Calculated properties

r²SCAN gives Sn4Ca3SrO12 (#6) a n(Sn 5s) per atom summed over filled states of 0.6, an occupied Sn 5s band center relative to the valence band maximum of -6.28 eV, a n(Sn 5p) per atom summed over filled states of 0.9, an occupied Sn 5p band center relative to the valence band maximum of -3.43 eV, a n(O 2p) per atom summed over filled states of 5.2 and an occupied O 2p band center relative to the valence band maximum of -1.56 eV.
r²SCAN gives InMoSbO6 (P42nm) a n(Sb 5s) per atom summed over filled states of 0.8, an occupied Sb 5s band center relative to the valence band maximum of -10.16 eV, a n(Sb 5p) per atom summed over filled states of 1.1, an occupied Sb 5p band center relative to the valence band maximum of -6.90 eV, a n(O 2p) per atom summed over filled states of 5.0 and an occupied O 2p band center relative to the valence band maximum of -4.78 eV.
r2SCAN+rVV10 gives CsThBr5 (C2/c) a n(Cs 5p) per atom summed over filled states of 6.0, an occupied Cs 5p band center relative to the valence band maximum of -6.54 eV, a n(Th 6d) per atom summed over filled states of 2.1, a n(Th 5f) per atom summed over filled states of 0.7, an occupied Th 5f band center relative to the valence band maximum of -0.82 eV and a n(Br 4p) per atom summed over filled states of 5.4.
r²SCAN gives Hf2Mn3Al (P63/mmc) a n(Hf 5d) per atom summed over filled states of 3.2, a centre of gravity of the occupied Hf 5d states with respect to the Fermi energy of -1.79 eV, a n(Mn 3d) per atom summed over filled states of 5.6, a centre of gravity of the occupied Mn 3d states with respect to the Fermi energy of -2.73 eV, a n(Al 3p) per atom summed over filled states of 2.7 and a centre of gravity of the occupied Al 3p states with respect to the Fermi energy of -2.88 eV.
r²SCAN predicts that NbO(AsO4) (Pna21) has a n(O 2p) per atom summed over filled states of 4.9 and an occupied O 2p band center relative to the valence band maximum of -2.17 eV.
r²SCAN gives Al2Ag2SeS3 (#5) a n(Ag 4d) per atom summed over filled states of 9.9, an occupied Ag 4d band center relative to the valence band maximum of -2.70 eV, a n(Al 3p) per atom summed over filled states of 1.6, a n(Se 4p) per atom summed over filled states of 4.8, an occupied Se 4p band center relative to the valence band maximum of -2.44 eV and a n(S 3p) per atom summed over filled states of 4.9.
r2SCAN+U gives PuKO3 (#221) a n(O 2p) per atom summed over filled states of 4.7 and an occupied O 2p band center relative to the valence band maximum of -2.20 eV.
r2SCAN+rVV10 gives C16H18N2S2 (#14) a n(S 3p) per atom summed over filled states of 3.7 and an occupied S 3p band center relative to the valence band maximum of -3.09 eV.
r²SCAN predicts that Y8GeSe3S3 (#166) has a n(Y 4d) per atom summed over filled states of 2.1, a n(Ge 4s) per atom summed over filled states of 1.3, a centre of gravity of the occupied Ge 4s states with respect to the Fermi energy of -8.64 eV, a n(Ge 4p) per atom summed over filled states of 3.2, a centre of gravity of the occupied Ge 4p states with respect to the Fermi energy of -2.14 eV and a n(Se 4p) per atom summed over filled states of 4.6.
r2SCAN+rVV10 gives Y8As3TeSe4 (#166) a n(Y 4d) per atom summed over filled states of 2.1, a n(As 4s) per atom summed over filled states of 1.5, a centre of gravity of the occupied As 4s states with respect to the Fermi energy of -11.51 eV, a n(As 4p) per atom summed over filled states of 3.9, a centre of gravity of the occupied As 4p states with respect to the Fermi energy of -3.38 eV and a n(Te 5s) per atom summed over filled states of 1.6.
r²SCAN gives Bi4Ni3La3 (#220) a n(La 5d) per atom summed over filled states of 2.3, a centre of gravity of the occupied La 5d states with respect to the Fermi energy of -2.05 eV, a n(La 4f) per atom summed over filled states of 0.2, a centre of gravity of the occupied La 4f states with respect to the Fermi energy of -1.29 eV, a n(Ni 3d) per atom summed over filled states of 8.9 and a centre of gravity of the occupied Ni 3d states with respect to the Fermi energy of -1.30 eV.
r2SCAN+U gives MnGaF5 (C2/c) a n(Mn 3d) per atom summed over filled states of 5.1, an occupied Mn 3d band center relative to the valence band maximum of -1.65 eV, a n(Ga 4s) per atom summed over filled states of 0.4, an occupied Ga 4s band center relative to the valence band maximum of -7.83 eV, a n(Ga 4p) per atom summed over filled states of 0.5 and an occupied Ga 4p band center relative to the valence band maximum of -5.62 eV.
r²SCAN gives GaInCu14 (#123) a n(Ga 4s) per atom summed over filled states of 1.4, a centre of gravity of the occupied Ga 4s states with respect to the Fermi energy of -7.00 eV, a n(Ga 4p) per atom summed over filled states of 2.8 and a centre of gravity of the occupied Ga 4p states with respect to the Fermi energy of -4.08 eV.
r2SCAN+rVV10 gives K5CsO2I2 (#65) a n(Cs 5p) per atom summed over filled states of 5.9, an occupied Cs 5p band center relative to the valence band maximum of -9.23 eV, a n(K 3p) per atom summed over filled states of 6.0, an occupied K 3p band center relative to the valence band maximum of -14.37 eV, a n(O 2p) per atom summed over filled states of 5.4 and an occupied O 2p band center relative to the valence band maximum of -0.67 eV.
r²SCAN gives Na3GaP2O8 (#2) a n(O 2p) per atom summed over filled states of 5.1 and an occupied O 2p band center relative to the valence band maximum of -2.47 eV.
r2SCAN+rVV10 predicts that HfAg4Te4 (#121) has a n(Ag 4d) per atom summed over filled states of 9.9, an occupied Ag 4d band center relative to the valence band maximum of -4.01 eV, a n(Hf 5d) per atom summed over filled states of 3.1, an occupied Hf 5d band center relative to the valence band maximum of -2.36 eV, a n(Te 5s) per atom summed over filled states of 1.8 and an occupied Te 5s band center relative to the valence band maximum of -11.14 eV.
r2SCAN+U predicts that PuIn2CuO8 (#2) has a n(Cu 3d) per atom summed over filled states of 9.0, an occupied Cu 3d band center relative to the valence band maximum of -4.00 eV, a n(In 5s) per atom summed over filled states of 0.5, an occupied In 5s band center relative to the valence band maximum of -5.16 eV, a n(In 5p) per atom summed over filled states of 0.6 and an occupied In 5p band center relative to the valence band maximum of -3.43 eV.
r²SCAN predicts that In2Au4Mg2Ba3 (#164) has a n(In 5p) per atom summed over filled states of 2.6 and a centre of gravity of the occupied In 5p states with respect to the Fermi energy of -1.97 eV.
r2SCAN+rVV10 predicts that C14H14ClN (#2) has a n(C 2p) per atom summed over filled states of 2.8, an occupied C 2p band center relative to the valence band maximum of -4.50 eV, a n(H 1s) per atom summed over filled states of 0.7, an occupied H 1s band center relative to the valence band maximum of -4.79 eV, a n(N 2p) per atom summed over filled states of 3.6 and an occupied N 2p band center relative to the valence band maximum of -3.02 eV.
r2SCAN+rVV10 gives TlBaTaS4 (Pnma) a n(Tl 6s) per atom summed over filled states of 1.9, an occupied Tl 6s band center relative to the valence band maximum of -3.91 eV, a n(Tl 6p) per atom summed over filled states of 0.8, a n(Ba 5p) per atom summed over filled states of 6.0, an occupied Ba 5p band center relative to the valence band maximum of -11.98 eV and a n(Ta 5d) per atom summed over filled states of 3.7.
r2SCAN+rVV10 predicts that Sr6PtP2N (P21/c) has a n(Pt 5d) per atom summed over filled states of 9.6, an occupied Pt 5d band center relative to the valence band maximum of -2.98 eV, a n(P 3p) per atom summed over filled states of 4.8, an occupied P 3p band center relative to the valence band maximum of -2.19 eV, a n(N 2p) per atom summed over filled states of 4.8 and an occupied N 2p band center relative to the valence band maximum of -1.96 eV.
r2SCAN+rVV10 gives SnS2C2N2 (#2) a n(Sn 5s) per atom summed over filled states of 1.8, an occupied Sn 5s band center relative to the valence band maximum of -4.63 eV, a n(Sn 5p) per atom summed over filled states of 1.3, an occupied Sn 5p band center relative to the valence band maximum of -3.96 eV, a n(C 2p) per atom summed over filled states of 2.1 and an occupied C 2p band center relative to the valence band maximum of -4.79 eV.
r²SCAN predicts that RhNiCoCr (#47) has a n(Rh 4d) per atom summed over filled states of 8.4 and a centre of gravity of the occupied Rh 4d states with respect to the Fermi energy of -3.33 eV.
r2SCAN+rVV10 predicts that C9H15CoNO7P2 (#9) has a n(N 2p) per atom summed over filled states of 3.3, an occupied N 2p band center relative to the valence band maximum of -5.43 eV, a n(H 1s) per atom summed over filled states of 0.6, an occupied H 1s band center relative to the valence band maximum of -6.83 eV, a n(Co 3d) per atom summed over filled states of 7.2 and an occupied Co 3d band center relative to the valence band maximum of -1.77 eV.
r²SCAN predicts that AlGaAc2O6 (#225) has a n(Ga 4s) per atom summed over filled states of 0.4, an occupied Ga 4s band center relative to the valence band maximum of -6.04 eV, a n(Ga 4p) per atom summed over filled states of 0.7, an occupied Ga 4p band center relative to the valence band maximum of -3.73 eV, a n(Al 3p) per atom summed over filled states of 0.6 and an occupied Al 3p band center relative to the valence band maximum of -3.50 eV.
r²SCAN gives Tl6Hg2Sb (#189) a n(Sb 5s) per atom summed over filled states of 1.6, a centre of gravity of the occupied Sb 5s states with respect to the Fermi energy of -8.97 eV, a n(Sb 5p) per atom summed over filled states of 3.3 and a centre of gravity of the occupied Sb 5p states with respect to the Fermi energy of -2.72 eV.
r²SCAN predicts that TiHfAs2 (#187) has a n(Hf 5d) per atom summed over filled states of 3.1, a n(Ti 3d) per atom summed over filled states of 2.9, a centre of gravity of the occupied Ti 3d states with respect to the Fermi energy of -2.50 eV, a n(As 4s) per atom summed over filled states of 1.5, a centre of gravity of the occupied As 4s states with respect to the Fermi energy of -11.91 eV and a n(As 4p) per atom summed over filled states of 3.8.
r²SCAN gives La4Pd12Au (Im-3m) a n(La 5d) per atom summed over filled states of 2.0, a centre of gravity of the occupied La 5d states with respect to the Fermi energy of -3.07 eV, a n(La 4f) per atom summed over filled states of 0.2, a centre of gravity of the occupied La 4f states with respect to the Fermi energy of -2.55 eV, a n(Pd 4d) per atom summed over filled states of 9.3 and a centre of gravity of the occupied Pd 4d states with respect to the Fermi energy of -2.94 eV.
r²SCAN gives Ni2Ca2GeSi (#99) a n(Ni 3d) per atom summed over filled states of 8.9, a centre of gravity of the occupied Ni 3d states with respect to the Fermi energy of -2.12 eV, a n(Ge 4s) per atom summed over filled states of 1.6, a centre of gravity of the occupied Ge 4s states with respect to the Fermi energy of -8.97 eV, a n(Ge 4p) per atom summed over filled states of 3.7 and a centre of gravity of the occupied Ge 4p states with respect to the Fermi energy of -2.87 eV.
r²SCAN predicts that Ga3PdLi3O8 (#166) has a n(O 2p) per atom summed over filled states of 5.0 and an occupied O 2p band center relative to the valence band maximum of -2.51 eV.
r²SCAN gives SnFe8Hf3 (#160) a n(Sn 5p) per atom summed over filled states of 3.2 and a centre of gravity of the occupied Sn 5p states with respect to the Fermi energy of -3.87 eV.
r2SCAN+rVV10 predicts that C4H9N3O2 (P21/c) has a n(C 2p) per atom summed over filled states of 2.4, an occupied C 2p band center relative to the valence band maximum of -5.57 eV, a n(H 1s) per atom summed over filled states of 0.6, an occupied H 1s band center relative to the valence band maximum of -6.05 eV, a n(O 2p) per atom summed over filled states of 4.7 and an occupied O 2p band center relative to the valence band maximum of -2.80 eV.